DFT results

crystal, system, functional, remark, average static permittivity ⟨εs⟩, static εr perpendicular to the film surface, static κ along the a axis, zero-frequency dielectric constant for E ∥ b, total (ionic + electronic) dielectric constant in the c direction
rutile-structured TiO2, "(101) layer strained to match IrO2 in plane, space group P21/c, indexed on the ideal rutile cell, single domain, fixed lattice vectors, 0 K", PBEsol, the same calculation in r2SCAN+rVV10 missed its lab check; functionals disagree over twofold along one direction; undoped rutile TiO2 comes out much too soft, 423, 690, 423, 207, 640